With rev-vdW-DF2, we obtain for the splitting of adsorbed H2 into 2 adsorbed hydrogen atoms on the molybdenum (110) surface carrying 2.3 C6H6 species per square nanometer (supercell area of 1.75 nm²) a breaking H–H bond length in the transition state of 1.08 Å, an abs(ν_imag) at the TS, rigid slab of 798 cm^-1 and a Bader charge on the adsorbate in the transition state (net) of -0.37 e. With rev-vdW-DF2, we obtain for the reaction H2* → 2 H* on Ru(0001) precovered with 1.3 dmbd per nm² (1.59 nm² cell, dmbd: 2,3-dimethylbutadiene) a breaking H–H bond length in the transition state of 1.14 Å, an abs(ν_imag) at the TS, rigid slab of 710 cm^-1, a Bader charge on the adsorbate in the transition state (net) of -0.14 e and a zero-point energy correction to the forward activation energy of -0.07 eV. With rev-vdW-DF2, we obtain for the reaction H2* → 2 H* on Rh(111) precovered with 2.5 acac per nm² (1.57 nm² cell, acac: acetylacetonate) a breaking H–H bond length in the transition state of 1.17 Å, an abs(ν_imag) at the TS, rigid slab of 748 cm^-1, a Bader charge on the adsorbate in the transition state (net) of 0.01 e and a zero-point energy correction to the forward activation energy of -0.07 eV.